First-principles data

compound & symmetry & theory & absorption of a small sphere in water (400 to 700 nm) [μm²/μm³] & absorption of a small sphere in water (700 to 1350 nm) [μm²/μm³] \\
\hline
Au₂ZrGa & I4/mmm, #139 & r2SCAN & 15 & 4.4 \\
CoNi & Pmma, #51 & r2SCAN & 11 & 3.3 \\
MgIn11 & P4/mmm & r2SCAN & 3.4 & 0.96 \\
RhAu2Zn & P4/mmm & r2SCAN & 16 & 6.0 \\
Pd₃AuB & Amm2, #38 & r2SCAN & 23 & 6.3 \\
ZrTi₂Pd₃ & P4/mmm, #123 & r2SCAN & 21 & 4.7 \\
PtGa & P6₃/mmc, #194 & r2SCAN & 15 & 7.8 \\
ScHfPd₄Ga₂ & P-6m2, #187 & r2SCAN & 17 & 6.9 \\
Ta₅GaB₂ & I4/mcm, #140 & r2SCAN & 13 & 5.3 \\
ZrPd₂Al₅ & I4/mmm, #139 & r2SCAN & 12 & 4.2 \\
Ti₃TaMn & C2/m, #12 & r2SCAN & 10 & 4.3 \\
MgNiGe₃ & Cmmm, #65 & r2SCAN & 14 & 4.9 \\
BaCu₂AlSe₄ & I222, #23 & r2SCAN+rVV10 & 3.2 & 8.8 \\
ScMnRu & Imma, #74 & r2SCAN & 12 & 4.2 \\
La₃Y₃MgS₈ & R-3m, #166 & r2SCAN & 16 & 31 \\
TiVFeRu & P4mm, #99 & r2SCAN & 7.9 & 3.8 \\
Au8Sn & Immm & r2SCAN & 27 & 1.9 \\
La₂Pt₄AuGa₃ & P-4m2, #115 & r2SCAN & 20 & 5.9 \\
Ca₅AuZn₄ & P4/mmm, #123 & r2SCAN & 37 & 4.6 \\
Y₆ZnTe₃S₂ & C2/m, #12 & r2SCAN+rVV10 & 21 & 11 \\
YScNi₄ & F-43m, #216 & r2SCAN & 16 & 3.7 \\
CaRu₂PN & Cmcm, #63 & r2SCAN & 14 & 5.4 \\
Cu2Au3Zn2 & C2/m & r2SCAN & 25 & 2.2 \\
Hf₄SnC₃ & P6₃/mmc, #194 & r2SCAN & 15 & 5.3 \\
Ti₂PtP₂ & P6₃/mmc, #194 & r2SCAN & 17 & 4.7 \\
SrYAgSn & F-43m, #216 & r2SCAN & 16 & 6.4 \\
Ni₃Ge & Pmmn, #59 & r2SCAN & 22 & 5.0 \\
Hf8C2O & C2/m & r2SCAN & 16 & 6.6 \\
Ag₆Au₂Al & C2/m, #12 & r2SCAN & 26 & 2.2 \\
Ca₂LaIn₉ & P4/mmm, #123 & r2SCAN & 13 & 2.2 \\
Zr₃Cu₄Si₂ & P-62m, #189 & r2SCAN & 13 & 4.4 \\
TiVP2 & P-3m1 & r2SCAN & 15 & 6.0 \\